Simulation summary

## amorphous phase of In-Ga-Zn-O with 3:2:1 cation stoichiometry, In atom (bonded to 5 O at 2.08 to 2.20 Å), defect-free, melt-quenched sample 4
HSE06 on r2SCAN geometries results
remark: such values missed their lab check, which had only other elements; a learned potential made the glass
¹¹⁵In C_Q: 164 MHz

## one N atom replacing one O atom in amorphous Ga-Zn oxide (Ga:Zn atomic ratio 1:1), avg. over sites
HISS results
remark: a learned potential made the glass; not checked against measurements, and a related check on crystals missed
E_c − ε(1-/1+): 1.84 eV
ε(1-/1+) − E_v: 2.02 eV